Computed values

Ti3VO8 (Immm) by PBEsol+DMFT => calculated energy band gap 0.56 eV
La2CuSi (R3m), (11-20) surface, 6.3 Å film by DFT-HSE06 => calculated energy band gap 0.00 eV
cubic VMnRuCo (F-43m) by DFT-PBEsol => calculated energy band gap 0.00 eV
tetragonal NpS2 (001) (P4/nmm), 14.9 Å film by DFT-HSE06 => calculated energy band gap 0.00 eV
monoclinic Rb2TaF2Br4 (C2/m) by HSE03+SOC => calculated energy band gap 0.00 eV
rhombohedral SrGe2As2 (R-3m), nanosheet, 1 layer by HSEsol => calculated energy band gap 1.17 eV
CdI2-type NiO2 by DFT-HSE06 => calculated energy band gap 2.31 eV
tetragonal Hf2RuPdBi2 (010) (I-42d), 9.0 Å film by DFT-HSE06 => calculated energy band gap 0.16 eV
anatase (TiO2), (101) surface, 14.0 Å film by HSE12s => calculated energy band gap 4.31 eV; vs measured: bulk TiO2 (anatase, I41/amd): band gap 3.3 eV (approximate value)
cubic HfZr3Mn4Rh4Ge4 (P-43m) by DFT-HSE06 => calculated energy band gap 0.94 eV
Y2Pt2In (P4/mbm), (100) surface, 3.8 Å film by WC => calculated energy band gap 0.00 eV
tetragonal TaRuRhGe (100) (I-4m2), 4.0 Å film by DFT-r2SCAN => calculated energy band gap 0.00 eV
monoclinic Ca2ScCu9 (100) (C2/m), 8.2 Å film by DFT-HSE06 => calculated energy band gap 0.00 eV
LuAlSi (Cmcm) by DFT-HSE06 => calculated energy band gap 0.00 eV
rhombohedral Sr2IrZn (R3m) by DFT-HSE06 => calculated energy band gap 0.00 eV
Co2NiAl3 (P3m1), (11-20) surface, 5.4 Å film by HISS => calculated energy band gap 0.00 eV
rhombohedral Al2AsSb (010) (R-3m), 5.7 Å film by DFT-r2SCAN => calculated energy band gap 0.00 eV
Na2InGaSe4 (I-4), (100) surface, 6.7 Å film by BEEF-vdW => calculated energy band gap 1.28 eV
Co3Si (Cmcm), (001) surface, 3.6 Å film by DFT-HSE06 => calculated energy band gap 0.00 eV; vs measured: bulk Co3Si (phase not stated): band gap 0 eV (metallic, no gap)
tetragonal CaPt4Ge2 (001) (P42/mnm), 9.8 Å film by DFT-r2SCAN => calculated energy band gap 0.00 eV
triclinic MgZn3Bi2Sb2N8 (P1) by B3LYP => calculated energy band gap 2.08 eV
NpI3 (Cmcm) by TM => calculated energy band gap 0.78 eV
orthorhombic V11Fe (Immm) by HISS => calculated energy band gap 0.00 eV
Ag7Sn3 (C2/m) by GAM => calculated energy band gap 0.00 eV